Calculated properties

the reaction cyclo[C(CHCH)CHCHCHCH]* → cyclo[C(CHCH)CCHCHCH]* + H* on Rh(211) by RPBE//rev-vdW-DF2 (remark: not checked against measurements) -> ΔEr (each adsorbed species calculated separately) 0.29 eV